Formula	Space group	Case	measured	Theory	Result
Mg2Ga2O5	R3m, no. 160	-	-	HSE06 hybrid DFT	computed E_g (direct) 4.242 eV
NaKInGaF6	F-43m, no. 216	+4.5% [001]/[110] shear strain	-	MS0	computed E_g (direct) 4.465 eV
Rb2TlI3	Immm	+0.75% biaxial strain in the (001) plane	-	LAK	computed E_g (direct) 3.818 eV
cubic ZnTe	-	+4.5% [001]/[110] shear strain	unstrained ZnTe (F-43m): band gap 2.26 eV (bulk)	DFT (PBEsol)	computed E_g (direct) 1.072 eV
Na2GeBr4	Cmmm	-	-	MS1	computed E_g (direct) 3.348 eV
MgAcGeBr	R-3m	-	-	HSE06+D3(BJ)	computed E_g (direct) 1.531 eV
perovskite KMgF3	-	+3.38% [001]/[110] shear strain	-	HSEsol	computed E_g (direct) 9.787 eV; ΔE vs. the undeformed cell 2.216 meV/atom; shearing stress 1.696 GPa
Al2SSe2	Imm2, no. 44	-	-	r2SCAN meta-GGA	computed E_g (direct) 2.743 eV
SrPbCdO2Cl2	Cm	-	-	HSE06 hybrid DFT	computed E_g (direct) 3.993 eV
Mg6NPSb2	Fm-3m	on the lattice of Mg6NPBi2	-	HSE06 hybrid DFT	computed E_g (direct) 1.234 eV
RbGaH4	F-43m, no. 216	in the CsGaH4 lattice	-	vdW-DF-cx	computed E_g (direct) 4.969 eV
Zn4S2SeTe	Pm, no. 6	under uniaxial strain of +1.6% in the [100] direction, other dimensions fixed	-	HSE06 hybrid DFT	computed E_g (direct) 1.865 eV